Computed values

When the reaction Ru(tmm)(CO)3 → Ru(tmm)(CO)2* + CO* (Ru(tmm)(CO)3 = tricarbonyl(trimethylenemethane)ruthenium) at a full inhibitor layer of butylphosphonic acid (bound by BuPO3H2 → PC4H10O3* + ½ H2; 5.6 per nm²) on bare TiN(100) (1.78 nm² cell, gas at 10 Pa) is calculated with transition-state theory on optB88-vdW//r²SCAN+rVV10 (remark: not checked against measurements; a surface atom is drawn up, over an unknown barrier; from a constrained structure, not a true saddle; its electronic state is in doubt; with estimated vibrations), the log10(k/s⁻¹) from the adsorbed state at 250 °C is -90.3.
When the reaction O-H* + Si(nBu)(OH)3 → O-Si(nBu)(OH)2* + H2O (Si(nBu)(OH)3 = butyltrihydroxysilane) on amorphous SiO2 film surface with an areal OH density of 4.1/nm² (1.45 nm² cell, gas at 10 Pa) is calculated with transition-state theory on optB88-vdW//r²SCAN+rVV10 (remark: r2SCAN+rVV10 missed its lab check on sticking probabilities; one patch of a glass that a learned potential made; the slab has a lower form; with estimated vibrations), the log10(k/s⁻¹) from the adsorbed state at 250 °C is 0.1.